Computed values

formula & space group & system & theory & remark & result \\
\hline
cleavage of adsorbed RhO(chd) into surface-bound RhO and chd fragments on Rh(211) & - & chd: 1,3-cyclohexadiene & harmonic transition-state theory on r2SCAN+rVV10//rev-vdW-DF2 & the same calculation in rev-vdW-DF2 missed its lab check on barriers; an adsorbate's ring lies on the surface, and has nearly left its metal; the barrier may be too low, as DFT didn't follow the whole path; the slab's lower magnetic state isn't used & log10 k$_f$(200 °C) in s⁻¹ 11.1; log10 k$_f$(300 °C) in s⁻¹ 11.4; log10 k$_f$(400 °C) in s⁻¹ 11.5 \\
baddeleyite-type hafnium oxide & - & complex of the Cu interstitial and In substituting for Hf, in its lowest form at each charge & DD-r2SCAN & not checked against measurements & donor level (+/0) above E$_v$ 3.43 eV; pressure coefficient of the energy separation from the VBM up to the (+1/0) level -3 meV/GPa; linear pressure coefficient of E$_{CBM}$ − ε(+1/0) 10 meV/GPa \\
amorphous In-Zn-O with In:Zn = 5:1 & - & O atom (bonded to 4 In; 2.91 Å from the defect) at an O vacancy (charge +2; the missing O was bonded to 3 In; nearest metals In at 2.3 Å, In at 2.5 Å, In at 2.8 Å, In at 3.2 Å and In at 3.2 Å) & r2SCAN & not checked against measurements; a learned potential made the glass; without the cell's charged background, about 0.2 eV higher per unit of positive charge; with the core hole its sign may differ & ΔE$_B$(O 1s, initial state) with respect to the pristine-film O average 0.31 eV; change in the atom's initial-state O 1s binding energy on introducing the defect 0.21 eV \\
dissociation of adsorbed SiH$_2$OC(CH$_3$)(CHC(CH$_3$)(O)) into acac* and SiH$_2$* on Ru(10$\bar{1}$1) & - & acac: acetylacetonate & harmonic transition-state theory on r2SCAN+rVV10//rev-vdW-DF2 & the same calculation in rev-vdW-DF2 missed its lab check on barriers; the barrier may be too low, as DFT didn't follow the whole path & log10 k$_f$(200 °C) in s⁻¹ 12.4; log10 k$_f$(300 °C) in s⁻¹ 12.5; log10 k$_f$(400 °C) in s⁻¹ 12.6 \\
3C-SiC & F-43m & interstitial N, net spin 0 μB at charge +1 and 1 μB at charge 0 & HSE06 & the spin is unsure; such barriers missed their lab check, and real ones can be far lower & classical thermal barrier for electron capture from the 1D configuration-coordinate model, starting charge state +1 0.16 eV; Marcus activation energy for electron capture by the defect in charge state +1 0.22 eV; height of the crossing point above the initial-state minimum in the configuration coordinate diagram, hole capture at q = 0 0.41 eV; hole capture barrier from Marcus theory (initial charge state 0) 0.22 eV \\
clean (10$\bar{1}$0) surface of GaN & - & surface Ga atom (bonded to H and 3 N; 0.1 Å above the adsorbate-free surface's top heavy atom; one of 2 alike) beside reacted trisilylamine (split into H7NSi3 (on N) and 2 × H (on Ga)), coverage 1.01 per nm² & r2SCAN ΔSCF on r2SCAN+rVV10 geometries & its lab check passed, but had no case like this; its calibration, in a metal, may not carry over; other products may be lower & Ga 2p3/2 binding energy (referenced to the vacuum level of the adsorbate-free surface, calibrated to one measured line) 1121.93 eV \\
clean (110) surface of GaP & - & etch step *GaCl + HCl(g) → *GaCl-Cl + H (on 1 P), where Cl is shared with Ga (HCl splitting its H-Cl bond; once the site has reacted with 1 HCl), 1.25 nm² cell & ωB97M-V//r2SCAN+rVV10 & not checked against measurements & reactant adsorption energy before reaction (negative means binding) -0.64 eV; E(product) − E(separated reactants) -0.55 eV \\
gas-phase oxidative addition Pt(acac)2 + CH3OH → PtH(CH3O)(acac)2 & - & acac: acetylacetonate & ωB97M-V//ωB97X-D3(BJ) & this method missed its lab check on activation energies & enthalpy of the singlet transition state relative to the separated reactants at 298 K 194.7 kJ mol⁻¹ \\